First-principles data

Q: What does r²SCAN give for rubidium hexafluoroarsenate (RbAsF6) (space group R-3, #148)?
A: The distance to the convex hull is 0.0 meV per atom, the energy of cohesion is 3.77 eV/atom and the crystal density is 3.79 g/cm³.